DFT results

A C atom (in C5HF6O2, which has no bond to the surface; bonded to O and 2 C; one of 2 alike) of reacted hexafluoroacetylacetone (enol) (split into C5HF6O2 (with no bond to the surface) and H (on O)) on OH-terminated GaN(0001) with H<sub>2</sub>O replacing OH on one in four of the top Ga atoms (coverage 0.95 per nm²) was studied in r2SCAN+rVV10 (remark: the slab has an unscreened polarization field; the surface is metastable, as it has a lower form; other products may be lower), where its d(C–O) equals 1.24 Å, its minimum C–C bond length equals 1.41 Å, its longest C-C bond distance equals 1.54 Å and its perpendicular height above the outermost heavy atom of the adsorbate-free substrate equals 2.8 Å.